Computed values

At the PBEsol level, a (11-20)-oriented HfWVC<sub>3</sub> surface in P3m1, no. 156 (thickness t = 4.7 Å) (remark: doubtful: it includes the strain energy of another functional's geometry) shows a specific surface energy of 3.42 J m-2.
At the PBE level, the (11-20) surface of Nb2CN in R-3m (7.9 Å film) shows a specific surface energy of 2.62 J m-2.